Calculated properties

initially bare wurtzite ZnO(10-10) with 1.5 × 10¹⁴ O cm⁻² each replaced by 2 Cl, surface area of 1.34 nm² per cell / r2SCAN+rVV10 / mean Bader charge of added Cl bonded to 2 Zn: -0.60 e / r(Cl-Zn), average bond length for added Cl atoms bonded to 2 Zn: 2.336 angstrom
a rearranged form of amorphous Si3N4 with NH2 and NH, after adsorbing 0.9 HF per nm², 1.16 nm² cell / r2SCAN+rVV10 (remark: a rebuilt layer, which a real surface needn't reach; one patch of a glass that a learned potential made) / mean Bader charge of added F bonded to 1 Si: -0.88 e / r(F-Si), average bond length for added F atoms bonded to 1 Si: 1.598 angstrom
Si(111), with one H on each top Si atom, after adsorbing 2.6 HF per nm², 1.15 nm² cell / r2SCAN+rVV10 (remark: a rebuilt layer, which a real surface needn't reach) / mean Bader charge of added H bonded to 1 Si: -0.67 e / r(H-Si), average bond length for added H atoms bonded to 1 Si: 1.482 angstrom
initially bare α-quartz SiO2(0001), closed by siloxane bridges, after adsorbing 3.5 HCl per nm², 1.44 nm² cell / r2SCAN+rVV10 (remark: a rebuilt layer, which a real surface needn't reach) / mean Bader charge of added Cl bonded to 1 Si: -0.78 e / r(Cl-Si), average bond length for added Cl atoms bonded to 1 Si: 2.049 angstrom
HF/TiO₂(110) (rutile, 7.8 molecules nm⁻² adsorbed on the clean surface), surface area of 1.15 nm² per cell / r2SCAN+rVV10 (remark: a rebuilt layer, which a real surface needn't reach; sensitive to the slab's thickness) / mean Bader charge of added F bonded to 1 Ti: -0.70 e / r(F-Ti), average bond length for added F atoms bonded to 1 Ti: 1.893 angstrom
clean Mo(100) surface after uptake of 7.6 Cl atoms/nm², surface area of 0.79 nm² per cell / r2SCAN+rVV10 (remark: r2SCAN+rVV10's magnetism here may be an artefact) / mean Bader charge of added Cl bonded to 2 Mo: -0.59 e / r(Cl-Mo), average bond length for added Cl atoms bonded to 2 Mo: 2.503 angstrom
hydroxylated monoclinic HfO₂(001) with a bridging OH coverage of 7.6 per nm², in which 1.9 OH per nm² have been replaced by F, surface area of 1.05 nm² per cell / r2SCAN+rVV10 / mean Bader charge of added F bonded to 2 Hf: -0.77 e / r(F-Hf), average bond length for added F atoms bonded to 2 Hf: 2.132 angstrom
clean Ir(111) surface after uptake of 7.9 H atoms/nm², surface area of 0.76 nm² per cell / r2SCAN+rVV10 / mean Bader charge of added H bonded to 1 Ir: -0.06 e / r(H-Ir), average bond length for added H atoms bonded to 1 Ir: 1.584 angstrom
(0001)-oriented α-Al₂O₃ with 15.3 HF/nm² adsorbed on a previously adsorbate-free surface, surface area of 1.37 nm² per cell / r2SCAN+rVV10 (remark: a rebuilt layer, which a real surface needn't reach) / mean Bader charge of added F bonded to 2 Al: -0.90 e / r(F-Al), average bond length for added F atoms bonded to 2 Al: 1.819 angstrom
initially bare Al(111), after adsorbing 14.5 N per nm², 0.83 nm² cell / r2SCAN+rVV10 (remark: a rebuilt layer, which a real surface needn't reach) / mean Bader charge of added N bonded to 3 Al: -2.46 e / r(N-Al), average bond length for added N atoms bonded to 3 Al: 1.785 angstrom
TiN (100) surface, bare before adsorption, with 8.4 × 10¹⁴ F atoms/cm² adsorbed, surface area of 0.71 nm² per cell / r2SCAN+rVV10 / mean Bader charge of added F bonded to 1 Ti: -0.59 e / r(F-Ti), average bond length for added F atoms bonded to 1 Ti: 1.751 angstrom
originally bare rutile-type SnO₂(110) slab with 2.3 O nm⁻² removed and 2 Cl added in place of each, surface area of 1.29 nm² per cell / r2SCAN+rVV10 (remark: sensitive to the slab's thickness) / mean Bader charge of added Cl bonded to 2 Sn: -0.55 e / r(Cl-Sn), average bond length for added Cl atoms bonded to 2 Sn: 2.491 angstrom